Calculations on substitutional Y on the La site in Ga4IrLa2Rh3 (C222, #21) (1 in 6) with optB88-vdW yield a near-Fermi-level density of states (DOS, window half-width ≈ 0.4 eV) of 0.507 states/eV per atom.
With AM05, we obtain for neutral H at an interstitial site in CoLaNi (P-6m2, #187) (24-atom cell) a near-Fermi-level density of states (DOS, window half-width ≈ 0.4 eV) of 1.207 states/eV per atom.
With GGA-PBEsol, we obtain for GeLa4P2 (Cmcm, #63) a near-Fermi-level density of states (DOS, window half-width ≈ 0.4 eV) of 0.688 states/eV per atom, a Voigt–Reuss–Hill shear modulus of 25.17 GPa, a Young's modulus (Voigt–Reuss–Hill average) of 66.36 GPa, a VRH Poisson's ratio of 0.318, a vL (polycrystal) of 4.075 km/s and a transverse elastic wave velocity in the polycrystal of 2.104 km/s.
With r²SCAN+SOC, we obtain for the BaRh2Zn2(100) surface (I4/mmm, #139) (9.0 Å film) (remark: doubtful: it includes the strain energy of another functional's geometry) a surface energy σ of 1.09 J m-2.
Calculations on the (110) surface of Fe5O8 (C2/m) (14.3 Å film) with HSE (remark: doubtful: the run may have ended in a false, metastable or unconverged electronic or spin state) yield a work function Φ of 5.93 eV.
With GGA-PBEsol, we obtain for In3La2Rh2 (C2/m, #12) a θD from elastic constants of 215.3 K.
With mBEEF, we obtain for Al4NP3 (Amm2, #38) a calculated max. energy gap near EF of 0.266 eV and a calculated highest occupied to lowest unoccupied eigenvalue gap of 0.266 eV.
Calculations on the delta-platinum dibismuthide(100) surface (11.2 Å film) with HSE yield a near-Fermi-level density of states (DOS, window half-width ≈ 0.2 eV) of 0.325 states/eV per atom.